Computed values

[PBEsol on HSE06 geometries] tetragonal SrTiO3 (I4/mcm), Cr on Ti's site, charge +1, spin 1/2, about C1 symmetry, nucleus: Sr with 12 O at 2.65 to 2.95 Å, 3.31 Å from the atom with the most spin (remark: some of the distortion may be the host's own; the isotropic part lacks core polarization): strontium-87 Fermi-contact hyperfine coupling = -0.60 MHz, axial hyperfine constant b(⁸⁷Sr) (with A∥ = a + 2b) = -0.16 MHz
[DD-PBE0 on HSE06 geometries] monoclinic zirconia (P2_1/c), carbon atom occupying an oxygen lattice site adjacent to a strontium atom occupying a zirconium lattice site, charge -1, spin 1/2, on the O site with 3 Zr at a mean 2.09 Å, about C1 symmetry, nucleus: Sr with 6 O at 2.29 to 2.50 Å, part of the defect, 2.9 Å from the atom with the most spin (remark: the isotropic part lacks core polarization): strontium-87 Fermi-contact hyperfine coupling = 1.61 MHz, axial hyperfine constant b(⁸⁷Sr) (with A∥ = a + 2b) = -0.24 MHz